First-principles data

r²SCAN predicts that FeNi5Al4 (P4/mmm) has an interband ε2 (3 eV) of 13 and an interband ε2 (5 eV) of 8.5.

r²SCAN predicts that Ca2ScIn3 (Cmmm) has an interband ε2 (3 eV) of 10 and an interband ε2 (5 eV) of 5.6.

r²SCAN gives ScHf2P2 (P4/mbm) an electrons per atom (filled shells, Sc 3d) of 2.0, a band centre from the Fermi level (filled shells, Sc 3d) of -1.79 eV, an electrons per atom (filled shells, Hf 5d) of 3.2, a band centre from the Fermi level (filled shells, Hf 5d) of -2.72 eV, an electrons per atom (filled shells, P 3p) of 3.7 and a band centre from the Fermi level (filled shells, P 3p) of -4.22 eV.

r²SCAN predicts that CaPtCuGe2 (I-4m2) has a volume of 18.1 Å³ per atom.

HSE06 predicts that RaPdO3 (P63/mmc) has a theoretical band gap of 3.05 eV.

r²SCAN predicts that Sc4PtCu3 (P4/mmm) has a plasma frequency of 4.80 eV, a rms Fermi velocity of 4.88 ×10⁵ m/s, a resistivity times mean free path of 10.8 ×10⁻¹⁶ Ω m², a lowest plasma frequency of 4.71 eV, a highest plasma frequency of 4.84 eV and a resistivity times mean free path along best axis of 10.6 ×10⁻¹⁶ Ω m².

r²SCAN gives TaPt9Ga2 (P4/mmm) a quadrupole coupling size (Ga) of 2.28 MHz and a highest NQR line (Ga) of 1.14 MHz.

r²SCAN gives Ir2GeSb (Pmc21) an energy of formation of -0.29 eV per atom.